With SOGGA, we obtain for Ag substituting for Cu in MgScCu2Ga2 (P-3m1) (1 in 12) a density of states within about 0.4 eV of the Fermi energy of 0.417 states/eV per atom.

Calculations on Ag substituting for Ni in ilmenite NiTiO3 (R-3) (1 in 8) with r2SCAN (remark: not the ground state) yield a substitution energy E_sub of 3.23 eV.

Calculations on Ag substituting for Mg in MgYAu2 (P63/mmc) (1 in 8) with SCAN+rVV10 yield a density of states within about 0.4 eV of the Fermi energy of 0.491 states/eV per atom.

With r2SCAN, we obtain for a (11-20) slab of AgNiS2 (#194) (6.6 Å film) a work function Φ of 5.26 eV.

With PBEsol, we obtain for Zr3Ru4Ga (#12) a density of states within about 0.4 eV of the Fermi energy of 0.399 states/eV per atom.

With r2SCAN, we obtain for Rh3Sn (#194) a lattice constant a of 5.593 angstrom, a lattice parameter c of 4.463 angstrom, a ρ of 11.74 g/cm^3, a mean NN distance of 2.744 angstrom and a shortest interatomic contact of 2.733 angstrom.

Calculations on the Li_Mg defect (8-fold site) in Mg4Au5Cu (#123) (1 in 16) with r2SCAN yield a lattice constant a of 3.271 angstrom, a lattice parameter c of 15.63 angstrom, a mean distance between the dopant and its 8 nearest neighbours of 2.772 angstrom and a relative change in volume per atom of -0.675 %.

With PBEsol+DMFT, we obtain for a slab cut parallel to the (100) plane of ZrCoPt2 (about 8 Å thick ({110} on the underlying tetragonal axes), with Ir for the outermost Co) a calculated VBM–CBM gap of 0.00 eV.

With PBEsol, we obtain for the neutral v_Te defect (site 2 of 2) in ordered Sn0.25Ge0.75Se0.5Te0.5 (#6) (32-atom cell) a mean outward relaxation of the nearest neighbours around the defect of -0.226 angstrom and a greatest distance moved by any host atom of 1.184 angstrom.

With HSE06, we obtain for Ag3Cu7 (#47) a calculated VBM–CBM gap of 0.00 eV.

Calculations on the neutral Co_Sc defect in ScCo4Zn (#216) (24-atom cell, from the pure elements) with r2SCAN yield a defect formation enthalpy ΔHf of 2.04 eV.

With LDA, we obtain for the neutral H_i defect in Ti5C3P2 (#166) (40-atom cell) a density of states within about 0.4 eV of the Fermi energy of 0.396 states/eV per atom.